First-principles data

monoclinic Cu1 S4 Y2 in P2_1/m by DFT (r2SCAN) => energy width ΔE of the hyperbolic window 1.37 eV, average interband contribution to Im(ε) in the 800–2500 nm range 0.28
Sr2LaCu9 in R-3m by DFT (r2SCAN) => energy width ΔE of the hyperbolic window 0.00 eV, average interband contribution to Im(ε) in the 800–2500 nm range 46
tetragonal Ca1 Rh1 Zr1 in P4/nmm by DFT (r2SCAN) => energy width ΔE of the hyperbolic window 0.05 eV, average interband contribution to Im(ε) in the 800–2500 nm range 20
SrMg9Au2 in I41/amd by DFT (r2SCAN) => energy width ΔE of the hyperbolic window 0.00 eV, average interband contribution to Im(ε) in the 800–2500 nm range 58
orthorhombic In4 Rh1 Y1 in Cmcm by DFT (r2SCAN) => energy width ΔE of the hyperbolic window 0.00 eV, average interband contribution to Im(ε) in the 800–2500 nm range 36
tetragonal Eu1 Ni2 Si2 in I4/mmm by DFT (r2SCAN) => energy width ΔE of the hyperbolic window 0.00 eV, average interband contribution to Im(ε) in the 800–2500 nm range 35
orthorhombic Ag2 La1 in Imma by DFT (r2SCAN) => energy width ΔE of the hyperbolic window 0.00 eV, average interband contribution to Im(ε) in the 800–2500 nm range 43
tetragonal Ga2 Mg1 Ni1 Pd4 in P4/mmm by DFT (r2SCAN) => energy width ΔE of the hyperbolic window 0.00 eV, average interband contribution to Im(ε) in the 800–2500 nm range 57
monoclinic Mo2 Ta2 W3 in C2/m by DFT (r2SCAN) => energy width ΔE of the hyperbolic window 0.00 eV, average interband contribution to Im(ε) in the 800–2500 nm range 37
rhombohedral Au1 Pd2 Sn4 in R-3m by DFT (r2SCAN) => energy width ΔE of the hyperbolic window 0.00 eV, average interband contribution to Im(ε) in the 800–2500 nm range 38
monoclinic Ca2 Cu3 Zn2 in C2/m by DFT (r2SCAN) => energy width ΔE of the hyperbolic window 0.00 eV, average interband contribution to Im(ε) in the 800–2500 nm range 34
tetragonal Al2 Ca2 In1 Pd5 in P4/mbm by DFT (r2SCAN) => energy width ΔE of the hyperbolic window 0.00 eV, average interband contribution to Im(ε) in the 800–2500 nm range 46
tetragonal Ga4 Rh3 Sr2 Zn1 in P-4m2 by DFT (r2SCAN) => energy width ΔE of the hyperbolic window 0.00 eV, average interband contribution to Im(ε) in the 800–2500 nm range 43
Y2Rh4Ga3 in Cmce by DFT (r2SCAN) => energy width ΔE of the hyperbolic window 0.00 eV, average interband contribution to Im(ε) in the 800–2500 nm range 43
YPt4Ga2Al in R-3m by DFT (r2SCAN) => energy width ΔE of the hyperbolic window 0.00 eV, average interband contribution to Im(ε) in the 800–2500 nm range 46
tetragonal Ca1 Y2 Zn2 in P4/mbm by DFT (r2SCAN) => energy width ΔE of the hyperbolic window 0.00 eV, average interband contribution to Im(ε) in the 800–2500 nm range 40